Computed values

GeSe₂Te₃Y₆ in No. 12 by N12 => density of states within about 0.4 eV of the Fermi level 0.414 states/eV per atom
Zr3Pt2PdZn3 in P31m by DFT-LDA => density of states within about 0.4 eV of the Fermi level 0.647 states/eV per atom
CrN₃U₂ in No. 71 by optB88-vdW => density of states within about 0.4 eV of the Fermi level 1.253 states/eV per atom, spin polarisation near the Fermi level 30.44 %, largest spin moment on one atom 1.119 μB
Mg₅Sr in No. 123, Zr_Sr defect, substituted fraction x = 1/9 by hybrid DFT (HSE06) (remark: doubtful) => density of states within about 0.4 eV of the Fermi level 0.384 states/eV per atom
Fe₃S₄Tl₂ in No. 12, neutral V_Fe defect (site 1 of 2), 36-site supercell by hybrid DFT (HSE06) => density of states within about 0.4 eV of the Fermi level 0.072 states/eV per atom, spin polarisation near the Fermi level -11.43 %, net spin moment of the cell 45.94 μB, largest spin moment on one atom 3.598 μB
NbIr in P4/mmm, Ga substituting for Nb, 1 in 16 by DFT (PBEsol) => density of states within about 0.4 eV of the Fermi level 0.799 states/eV per atom
Co7Ga in Fm-3m by DFT (PBEsol) => density of states within about 0.4 eV of the Fermi level 1.398 states/eV per atom, spin polarisation near the Fermi level -54.69 %, largest spin moment on one atom 1.508 μB
Cu₃SbTe₄ in No. 121, Zn_Cu defect (site 2 of 2), substituted fraction x = 1/12 by hybrid DFT (HSE06) => density of states within about 0.4 eV of the Fermi level 0.230 states/eV per atom
CoInRhSc in No. 216, neutral Sc_Rh defect, 32-site supercell by r²SCAN+rVV10 => density of states within about 0.4 eV of the Fermi level 0.463 states/eV per atom, spin polarisation near the Fermi level 5.62 %, net spin moment of the cell 2.851 μB, largest spin moment on one atom 1.158 μB
PdPt₃Se₈ in No. 148 by WC => density of states within about 0.4 eV of the Fermi level 0.608 states/eV per atom
C₂TaV in No. 99 by r²SCAN+rVV10+SOC => density of states within about 0.4 eV of the Fermi level 0.446 states/eV per atom
Ba₂NiO₆Sb in No. 225 by r²SCAN+SOC => density of states within about 0.4 eV of the Fermi level 0.192 states/eV per atom